DFT results

Compound  Case  Method  Remark  Result
O adatom layer on CoSi₂(110) terminated by both Co and Si atoms  1.21 nm² cell  optB88-vdW//rev-vdW-DF2  not checked against measurements; the surface itself rearranges  adsorbate formation energy averaged over the layer, 9.9 nm⁻², with the chemical potential set by O₂(g) -3.75 eV
NiAl(110) slab with Al/Ni termination and a CH₂CHCH₂ adsorbate layer  0.94 nm² cell  RPBE//rev-vdW-DF2  not checked against measurements  E_form per adsorbate (mean, 1.1 nm⁻², reference states CH₄(g), H₂(g)) 3.93 eV; E_form per adsorbate (mean, 2.1 nm⁻², reference states CH₄(g), H₂(g)) 4.11 eV; E_form per adsorbate (mean, 3.2 nm⁻², reference states CH₄(g), H₂(g)) 4.19 eV; E_form per adsorbate (mean, 4.3 nm⁻², reference states CH₄(g), H₂(g)) 4.29 eV; E_form per adsorbate (mean, 5.3 nm⁻², reference states CH₄(g), H₂(g)) 4.54 eV; E_form per adsorbate (mean, 8.5 nm⁻², reference states CH₄(g), H₂(g)) 5.09 eV
an adlayer of atomic H on Mo(321)  1.11 nm² cell  r²SCAN+rVV10//rev-vdW-DF2  -  adsorbate formation energy averaged over the layer, 16.2 nm⁻², with the chemical potential set by H₂(g) -0.76 eV; adsorbate formation energy averaged over the layer, 21.6 nm⁻², with the chemical potential set by H₂(g) -0.62 eV; adsorbate formation energy averaged over the layer, 23.4 nm⁻², with the chemical potential set by H₂(g) -0.55 eV
N adatom layer on NiSi(111) terminated by both Ni and Si atoms  1.16 nm² cell  r²SCAN+rVV10//rev-vdW-DF2  not checked against measurements; the surface itself rearranges; lies above a mixture of thinner and denser layers in rev-vdW-DF2  adsorbate formation energy averaged over the layer, 8.6 nm⁻², with the chemical potential set by N₂(g) -0.78 eV; adsorbate formation energy averaged over the layer, 12.1 nm⁻², with the chemical potential set by N₂(g) -0.72 eV
B adatom overlayer on Co(0001)  0.85 nm² cell  RPBE//rev-vdW-DF2  not checked against measurements; the surface itself rearranges; at best metastable in rev-vdW-DF2; lies above a mixture of thinner and denser layers in rev-vdW-DF2; may be far too high, as forms that rebuild the surface were set aside  E_form per adsorbate (mean, 11.8 nm⁻², reference states BH₃(g), H₂(g)) -0.73 eV
C₂H₅ adlayer on the Al-terminated Al₃Ti(110) surface  1.4 nm² cell  RPBE//rev-vdW-DF2  not checked against measurements  E_form per adsorbate (mean, 0.7 nm⁻², reference states CH₄(g), H₂(g)) 1.68 eV; E_form per adsorbate (mean, 2.9 nm⁻², reference states CH₄(g), H₂(g)) 1.69 eV; E_form per adsorbate (mean, 4.3 nm⁻², reference states CH₄(g), H₂(g)) 1.68 eV; E_form per adsorbate (mean, 5.0 nm⁻², reference states CH₄(g), H₂(g)) 1.80 eV; E_form per adsorbate (mean, 5.7 nm⁻², reference states CH₄(g), H₂(g)) 1.91 eV; E_form per adsorbate (mean, 6.4 nm⁻², reference states CH₄(g), H₂(g)) 2.02 eV
atomic Cl adlayer on the Mo/Si-terminated (110) surface of tetragonal MoSi₂  1.25 nm² cell  rev-vdW-DF2  not checked against measurements; at best metastable in rev-vdW-DF2  adsorbate formation energy averaged over the layer, 12.8 nm⁻², with the chemical potential set by Cl₂(g) -1.30 eV
adlayer of Cp on Sc/Si-terminated ScSi(010) (axes c < a < b)  1.6 nm² cell  rev-vdW-DF2  not checked against measurements; a forced packing, past saturation; lies above a mixture of thinner and denser layers in rev-vdW-DF2  E_form per adsorbate (mean, 5.0 nm⁻², reference states CH₄(g), H₂(g)) 5.03 eV
adlayer of Cp on Si-terminated TiSi(210) (axes b < c < a)  1.95 nm² cell  rev-vdW-DF2  not checked against measurements  E_form per adsorbate (mean, 0.5 nm⁻², reference states CH₄(g), H₂(g)) 4.59 eV; E_form per adsorbate (mean, 1.0 nm⁻², reference states CH₄(g), H₂(g)) 4.59 eV; E_form per adsorbate (mean, 1.5 nm⁻², reference states CH₄(g), H₂(g)) 4.61 eV; E_form per adsorbate (mean, 2.1 nm⁻², reference states CH₄(g), H₂(g)) 4.63 eV; E_form per adsorbate (mean, 2.6 nm⁻², reference states CH₄(g), H₂(g)) 4.77 eV
adlayer of Cp on Al-terminated θ-CuAl2(001)  1.83 nm² cell  RPBE//rev-vdW-DF2  not checked against measurements; the surface itself rearranges  E_form per adsorbate (mean, 4.4 nm⁻², reference states CH₄(g), H₂(g)) 7.07 eV; E_form per adsorbate (mean, 4.9 nm⁻², reference states CH₄(g), H₂(g)) 7.36 eV; E_form per adsorbate (mean, 5.5 nm⁻², reference states CH₄(g), H₂(g)) 7.64 eV
IrAl(110) slab with Al/Ir termination and a NH₂ adsorbate layer  1.02 nm² cell  optB88-vdW//rev-vdW-DF2  not checked against measurements  E_form per adsorbate (mean, 1.0 nm⁻², reference states NH₃(g), H₂(g)) -0.55 eV; E_form per adsorbate (mean, 3.9 nm⁻², reference states NH₃(g), H₂(g)) -0.54 eV; E_form per adsorbate (mean, 5.9 nm⁻², reference states NH₃(g), H₂(g)) -0.51 eV; E_form per adsorbate (mean, 7.8 nm⁻², reference states NH₃(g), H₂(g)) -0.49 eV; E_form per adsorbate (mean, 8.8 nm⁻², reference states NH₃(g), H₂(g)) -0.37 eV
Al₃Sc(111) slab with Al/Sc termination and a CH₃CH(CH₂)CH₃ adsorbate layer  1.16 nm² cell  RPBE//rev-vdW-DF2  not checked against measurements; the surface itself rearranges; a forced packing, past saturation  E_form per adsorbate (mean, 6.0 nm⁻², reference states CH₄(g), H₂(g)) 4.83 eV
atomic Rh adsorbed on Si-terminated RhSi(011) (MnP structure type, axes b < a < c)  1.58 nm² cell  rev-vdW-DF2  not checked against measurements  ΔEf per adsorbate at 0.6 nm^-2 vs. Rh(s), mean 0.70 eV
adlayer of iPr-amd on Co/Si-terminated CoSi(100)  1.56 nm² cell, iPr-amd: N,N'-diisopropylacetamidinate  r²SCAN+rVV10//rev-vdW-DF2  not checked against measurements; a forced packing, past saturation; the slab's lower magnetic state isn't used  integral formation energy per adsorbate at 2.6 nm⁻² coverage, vs. CH₄(g), NH₃(g) and H₂(g) 6.88 eV
atomic carbon on Al-terminated gamma-TiAl(110)  1.37 nm² cell  rev-vdW-DF2  not checked against measurements  E_form per adsorbate (mean, 0.7 nm⁻², reference states CH₄(g), H₂(g)) 1.24 eV
Cl adatom overlayer on Ru(0001)  1.02 nm² cell  rev-vdW-DF2  a forced packing, past saturation  adsorbate formation energy averaged over the layer, 12.8 nm⁻², with the chemical potential set by Cl₂(g) -1.50 eV
OH adlayer on the Si-terminated NbSi₂(101̄2) surface  1.53 nm² cell  rev-vdW-DF2  not checked against measurements; the surface itself rearranges; at best metastable in rev-vdW-DF2; may be far too high, as forms that rebuild the surface were set aside  E_form per adsorbate (mean, 19.6 nm⁻², reference states H₂O(g), H₂(g)) -0.86 eV
an adlayer of atomic Cl on Ni(111)  0.85 nm² cell  r²SCAN+rVV10//rev-vdW-DF2  not checked against measurements  adsorbate formation energy averaged over the layer, 9.4 nm⁻², with the chemical potential set by Cl₂(g) -2.27 eV; adsorbate formation energy averaged over the layer, 13.0 nm⁻², with the chemical potential set by Cl₂(g) -1.43 eV
atomic H adlayer on Si-terminated tetragonal WSi₂(112)  1.24 nm² cell  optB88-vdW//rev-vdW-DF2  not checked against measurements  adsorbate formation energy averaged over the layer, 0.8 nm⁻², with the chemical potential set by H₂(g) -0.58 eV; adsorbate formation energy averaged over the layer, 2.4 nm⁻², with the chemical potential set by H₂(g) -0.55 eV; adsorbate formation energy averaged over the layer, 4.8 nm⁻², with the chemical potential set by H₂(g) -0.47 eV; adsorbate formation energy averaged over the layer, 7.2 nm⁻², with the chemical potential set by H₂(g) -0.42 eV; adsorbate formation energy averaged over the layer, 9.6 nm⁻², with the chemical potential set by H₂(g) -0.40 eV; adsorbate formation energy averaged over the layer, 12.1 nm⁻², with the chemical potential set by H₂(g) -0.27 eV
Ti-adatom-covered C49-TiSi₂(021) (Si-terminated, axes a < c < b)  1.36 nm² cell  rev-vdW-DF2  not checked against measurements; the surface itself rearranges; lies above a mixture of thinner and denser layers in rev-vdW-DF2  ΔEf per adsorbate at 7.4 nm^-2 vs. Ti(s), mean -0.12 eV
CoAl(110) slab with Al/Co termination and a NH adsorbate layer  0.91 nm² cell  rev-vdW-DF2  not checked against measurements; the surface itself rearranges  E_form per adsorbate (mean, 13.2 nm⁻², reference states NH₃(g), H₂(g)) -0.06 eV
RuAl(100)-Al surface carrying an atomic H adlayer  1.07 nm² cell  RPBE//rev-vdW-DF2  not checked against measurements; lies above a mixture of thinner and denser layers in rev-vdW-DF2  adsorbate formation energy averaged over the layer, 3.7 nm⁻², with the chemical potential set by H₂(g) -0.09 eV; adsorbate formation energy averaged over the layer, 7.4 nm⁻², with the chemical potential set by H₂(g) -0.10 eV; adsorbate formation energy averaged over the layer, 11.2 nm⁻², with the chemical potential set by H₂(g) -0.10 eV; adsorbate formation energy averaged over the layer, 14.9 nm⁻², with the chemical potential set by H₂(g) -0.10 eV
an adlayer of BH on Pt(111)  1.29 nm² cell  RPBE//rev-vdW-DF2  the surface itself rearranges; at best metastable in rev-vdW-DF2  E_form per adsorbate (mean, 21.8 nm⁻², reference states BH₃(g), H₂(g)) -0.83 eV; E_form per adsorbate (mean, 22.5 nm⁻², reference states BH₃(g), H₂(g)) -0.80 eV
CH adlayer on the Cu(111) surface  0.9 nm² cell  RPBE//rev-vdW-DF2  -  E_form per adsorbate (mean, 1.1 nm⁻², reference states CH₄(g), H₂(g)) 2.80 eV; E_form per adsorbate (mean, 4.4 nm⁻², reference states CH₄(g), H₂(g)) 2.74 eV